Computed values

| Compound | Symmetry | Theory | Volumetric mass density [g/cc] | Decomposition energy ΔE_d (compound minus competing phases) [meV/atom] |
|---|---|---|---|---|
| AuICl2 | #20 | rev-vdW-DF2 | 5.52 | 50 |